Simulation summary

## rutile GeO2 (P42/mnm), Si on Ge's site next to a vacancy of O, charge 0, atom: O with 1 Si at 1.67 Å and 2 Ge at 1.90 Å, 1.7 Å from the defect
HSE06 ΔSCF on r2SCAN geometries results
remark: such values missed their lab check
O 1s core-level binding energy shift from the defect-free crystal: 0.73 eV

## non-crystalline In–Ga–Zn oxide with [In]:[Ga]:[Zn] = 2:3:1, O atom (neighbours Ga at 1.90 Å (which has 3 O), Zn at 1.94 Å (4 O), In at 2.13 Å (5 O); 1.94 Å from the defect) at an O vacancy (charge 0; the missing O was bonded to 2 In, 1 Ga and 1 Zn; nearest metals Ga at 1.6 Å, In at 1.7 Å, Zn at 2.1 Å, In at 2.5 Å and In at 3.5 Å)
HSE06 ΔSCF on r2SCAN geometries results
remark: not checked against measurements; a learned potential made the glass
O 1s core-level shift (CLS) from the mean O binding energy in the pristine film: -0.40 eV

## non-crystalline In–Ga–Zn oxide with [In]:[Ga]:[Zn] = 3:1:2, O atom (neighbours In at 2.08 Å (which has 5 O), In at 2.10 Å (5 O), In at 2.16 Å (5 O)), sample 1, generated by quenching, no defect introduced
r2SCAN ΔSCF results
remark: not checked against measurements; a learned potential made the glass
O 1s core-level shift (CLS) from the mean O binding energy in the pristine film: -0.25 eV

## non-crystalline In–Ga–Zn oxide with [In]:[Ga]:[Zn] = 1:3:2, O atom (of a hydroxyl; neighbours Ga at 2.05 Å (which has 5 O), In at 2.28 Å (5 O), In at 2.34 Å (6 O); H at 0.991 Å; 0.99 Å from the defect) at interstitial H (charge +1; as a hydroxyl; nearest metals Ga at 2.4 Å, Zn at 2.6 Å, In at 2.6 Å, Ga at 2.7 Å and Zn at 2.9 Å)
HSE06 ΔSCF on r2SCAN geometries results
remark: a learned potential made the glass; without the cell's charged background, about 0.2 eV higher per unit of positive charge
O 1s core-level shift (CLS) from the mean O binding energy in the pristine film: 1.36 eV

## (101)-oriented α-cristobalite SiO₂ with a single-silanol surface concentration of 4.9 × 10¹⁴ cm⁻², O atom (in C7H12HfNO2; bonded to H, O and Hf; donating an H bond to O) of the adsorbed product of the step O-Hf(C5H5)(NMe2)2* + H2O2 → O-Hf(C5H5)(NMe2)(OOH)* + HNMe2 (earlier: HfCp(NMe2)3 binds at O-H and loses NMe2 as HNMe2), at a coverage of 0.61/nm²
HSE06 ΔSCF on r2SCAN+rVV10 geometries results
remark: not checked against measurements; the product may have lower forms; less sure, as electrons probably drifted into a level that the hole pulls down
ΔBE(O 1s) vs. O bonded to H and O in H₂O₂(g): -1.94 eV

## HfO₂ on the In-terminated (001) face of InP, O atom (bonded to 1 Hf at 1.98 Å and 2 In at 2.10 to 2.21 Å; 0.4 Å into the InP from the interface) in a stack
HSE06 ΔSCF results
remark: atoms' shifts narrowly missed their lab check; one small model of the interface; includes this model's interface dipole
ΔBE(O 1s) vs. the amorphous HfO₂ interior mean: -0.46 eV

## baddeleyite-type hafnium(IV) oxide, fluorine-for-oxygen substitution, charge -1, on the O site with 3 Hf at 2.04 to 2.14 Å, atom: O with 3 Hf at 2.02 to 2.12 Å, 2.7 Å from the defect
r2SCAN ΔSCF results
remark: such values missed their lab check
O 1s XPS chemical shift vs. the equivalent site in the defect-free crystal: -0.45 eV
O 1s binding energy minus its site-averaged value in the defect-free lattice: -0.70 eV
O 1s BE shift due to initial-state effects, relative to the same lattice site in the pristine bulk: -0.28 eV
final-state term of the O 1s CLS (referenced to the equivalent site in the defect-free bulk): -0.17 eV

## bare TiN(100), O atom (in CHO2; bonded to C, and to Ti of the surface; one of 2 alike) of reacted HCOOH (split into CHO2 (on Ti) and H (on N)), coverage 0.86 per nm²
RPBE ΔSCF on r2SCAN+rVV10 geometries results
remark: not checked against measurements; other products may be lower
O 1s binding energy plus the adsorbate-free surface's work function minus the 1s binding energy of O bonded to C in gaseous HCOOH: -4.10 eV

## non-crystalline In–Ga–Zn oxide with [In]:[Ga]:[Zn] = 1:3:6, O atom (neighbours Ga at 1.87 Å (which has 4 O), Zn at 1.96 Å (4 O), In at 2.17 Å (6 O), Zn at 2.24 Å (5 O)), sample 3, generated by quenching, no defect introduced
HSE06 ΔSCF on r2SCAN geometries results
remark: not checked against measurements; a learned potential made the glass
O 1s core-level shift (CLS) from the mean O binding energy in the pristine film: 0.03 eV

## monoclinic HfO₂(001)/amorphous SiO₂ stack, O atom (bonded to 2 Hf at 1.92 to 1.95 Å with an angle of 159°; 2.7 Å from the defect's centre; 0.7 Å into the monoclinic HfO2 from the interface) at an O vacancy with added 2 H (charge 0; 1.2 Å into the monoclinic HfO2 from the interface) in a stack
HSE06 ΔSCF results
remark: atoms' shifts narrowly missed their lab check; one small model of the interface
O 1s binding energy shift with respect to the same atom without the defect: 0.19 eV

## Al₂O₃/Al₀.₂₅Ga₀.₇₅N(0001) interface, O atom (bonded to 3 Al at 1.71 to 1.87 Å; 2.9 Å from the defect's centre; 5.1 Å into the amorphous Al2O3 from the interface at the Ga face (0001) of Al0.25Ga0.75N) at an O vacancy (charge +2; 4.8 Å into the amorphous Al2O3 from the interface at the Ga face (0001) of Al0.25Ga0.75N) in a stack
HSE06 ΔSCF results
remark: atoms' shifts narrowly missed their lab check; one small model of the interface; the glass has partly ordered; includes a wider rearrangement of the stack
O 1s binding energy shift with respect to the same atom without the defect: 1.50 eV

## amorphous Al2O3 on amorphous InGaZnO4, O atom (bonded to 1 H at 0.99 Å, 1 Zn at 2.04 Å and 2 In at 2.22 to 2.30 Å; bonded to the added H; 2.9 Å into the amorphous InGaZnO4 from the interface) at an O vacancy with added NH (charge +2; 1.4 Å into the amorphous InGaZnO4 from the interface) in a stack
PBEsol ΔSCF on HSE06 geometries results
remark: atoms' shifts narrowly missed their lab check; one small model of the interface; includes a wider rearrangement of the stack; the passivant doesn't stay bonded at the defect
O 1s binding energy shift with respect to the same atom without the defect: 1.50 eV
initial-state part of the defect-induced O 1s BE shift (same atom, with vs. without the defect): 0.94 eV
O 1s ΔBE, final-state part (with defect minus without, same atom): 0.56 eV

## amorphous In-Ga-Zn oxide (In:Ga:Zn = 2:1:1), O atom (of a hydroxyl; neighbours Zn at 1.94 Å (which has 4 O), Zn at 2.10 Å (5 O), In at 2.21 Å (5 O); H at 1.060 Å; 1.06 Å from the defect) at interstitial H (charge -1; as a hydroxyl; nearest metals Zn at 2.1 Å, Zn at 2.3 Å, Ga at 2.3 Å, In at 2.7 Å and In at 3.0 Å)
LAK ΔSCF on r2SCAN geometries results
remark: a learned potential made the glass; it may ionize in a larger cell; metals trap two of the electrons, and in HSE06 such forms are almost never as stable as charge +1; without the cell's charged background, about 0.2 eV higher per unit of positive charge
O 1s core-level shift (CLS) from the mean O binding energy in the pristine film: 0.14 eV

## monoclinic InGaZnO₄ (indium gallium zinc oxide) (P2/m, #10), nitrogen-for-oxygen substitution, Ga and Zn ordered in rows, charge -1, on the O site with 2 Ga at 1.90 Å and 2 Zn at 1.99 to 2.34 Å, atom: O with 2 Ga at 1.83 to 2.35 Å and 2 Zn at 1.93 to 2.01 Å, 2.8 Å from the defect
PBEsol ΔSCF on r2SCAN geometries results
remark: such values missed their lab check
O 1s XPS chemical shift vs. the equivalent site in the defect-free crystal: -0.87 eV
O 1s binding energy minus its site-averaged value in the defect-free lattice: -0.78 eV

## (110) surface of molybdenum with a 2×1 superstructure of oxygen in threefold hollows at half-monolayer coverage, O atom (bonded to C and Si, and to Mo of the surface) of intact adsorbed SiMe3(OMe), at a coverage of 0.89/nm²
r2SCAN ΔSCF on r2SCAN+rVV10 geometries results
remark: not checked against measurements; at best metastable, as a reacted form is lower
core-level O 1s binding-energy shift (relative to O bonded to C and Si in gaseous SiMe3(OMe), after adding the adsorbate-free surface's work function): 0.11 eV
initial-state part of the O 1s shift (relative to O bonded to C and Si in gaseous SiMe3(OMe), after adding the adsorbate-free surface's work function): 2.66 eV
final-state (screening) part of the O 1s shift (relative to O bonded to C and Si in gaseous SiMe3(OMe), after adding the adsorbate-free surface's work function): -2.55 eV

## non-crystalline In–Ga–Zn oxide with [In]:[Ga]:[Zn] = 1:4:1, O atom (of a hydroxyl; neighbours Ga at 2.01 Å (which has 5 O), Ga at 2.12 Å (6 O), In at 2.26 Å (5 O); H at 0.989 Å; 0.99 Å from the defect) at interstitial H (charge +1; as a hydroxyl; nearest metals Ga at 2.4 Å, Ga at 2.5 Å, Ga at 2.6 Å, Ga at 2.6 Å and In at 2.7 Å)
LAK ΔSCF on r2SCAN geometries results
remark: a learned potential made the glass; without the cell's charged background, about 0.2 eV higher per unit of positive charge
O 1s core-level shift (CLS) from the mean O binding energy in the pristine film: 1.62 eV